Calculations on SnMoSe4 (space group P-6m2) with LDA yield a density of states within about 0.2 eV of the Fermi level of 0.301 states/eV per atom.

With PBEsol, we obtain for ordered W0.5Mo0.5Ge0.5Si1.5 (space group Amm2) (under uniaxial strain of -2.25% in the [001] direction) (remark: doubtful) a density of states within about 0.2 eV of the Fermi level of 0.096 states/eV per atom.

With PBEsol, we obtain for L11 NiCu (space group R-3m) ([0001] axis strained by +3%, remaining dimensions unchanged) (remark: doubtful) a density of states within about 0.2 eV of the Fermi level of 0.853 states/eV per atom and a spin polarisation near the Fermi level of -19.22 %.

With PBE, we obtain for rock-salt HfC (space group Fm-3m) a density of states within about 0.2 eV of the Fermi level of 0.137 states/eV per atom.

Calculations on Mn2Fe2PtNi3 (space group Amm2) with PBEsol yield a density of states within about 0.2 eV of the Fermi level of 1.020 states/eV per atom, a spin polarisation near the Fermi level of -18.34 % and a largest spin moment on one atom of 3.073 μB.

Calculations on PtPdGeSi (space group P21/m) (+1% (100) biaxial strain) with PBE yield a density of states within about 0.2 eV of the Fermi level of 0.290 states/eV per atom.

Calculations on Nb2WCN2 (space group P3m1) (under uniaxial strain of -1.6% in the [0001] direction) with PBE yield a density of states within about 0.2 eV of the Fermi level of 0.214 states/eV per atom, an energy relative to the unstrained cell of 6.720 meV/atom and a uniaxial stress, positive in tension of -12.05 GPa.

Calculations on ordered Co2In0.5Ga0.5 (space group P-6m2) with PBE yield a density of states within about 0.2 eV of the Fermi level of 1.662 states/eV per atom, a spin polarisation near the Fermi level of -64.74 % and a largest spin moment on one atom of 1.351 μB.

Calculations on TbCdAs (space group P-6m2) (fixed TbInAs cell) with LDA yield a density of states within about 0.2 eV of the Fermi level of 2.662 states/eV per atom, a mean Fermi velocity of 0.913 10⁵ m/s, a spin polarisation near the Fermi level of -77.11 % and a largest spin moment on one atom of 6.387 μB.

With vdW-DF-cx, we obtain for TaAl3 (space group I4/mmm) (on the lattice of HfAl3) a density of states within about 0.2 eV of the Fermi level of 0.196 states/eV per atom and a mean Fermi velocity of 3.414 10⁵ m/s.

Calculations on SrAl2Ge2 (space group P-3m1) (fixed CaAl2Ge2 cell) with PBEsol yield a density of states within about 0.2 eV of the Fermi level of 0.139 states/eV per atom, a Drude plasma energy (mean over directions) of 2.284 eV, a Drude plasma energy (in the basal plane) of 2.521 eV, a Drude plasma energy (along c) of 1.717 eV, a resistivity times mean free path, ρλ (mean over directions) of 52.91 10⁻¹⁶ Ω m² and a resistivity times mean free path, ρλ (in the basal plane) of 45.78 10⁻¹⁶ Ω m².

Calculations on PtPbCSn (space group P3m1) with PBE yield a density of states within about 0.2 eV of the Fermi level of 0.458 states/eV per atom.

Calculations on LaYTe6 (space group Amm2) with PBE (remark: doubtful) yield a density of states within about 0.2 eV of the Fermi level of 0.264 states/eV per atom.

Calculations on In2O2Te (space group I4/mmm) with LDA yield a density of states within about 0.2 eV of the Fermi level of 0.220 states/eV per atom.

With PBE, we obtain for LuIn3 (space group Pm-3m) a density of states within about 0.2 eV of the Fermi level of 0.430 states/eV per atom.

With revPBE, we obtain for MoWRu4Co2 (space group P-6m2) (-2% biaxial strain in the (0001) plane) a density of states within about 0.2 eV of the Fermi level of 1.090 states/eV per atom, a spin polarisation near the Fermi level of 1.02 % and a largest spin moment on one atom of 1.332 μB.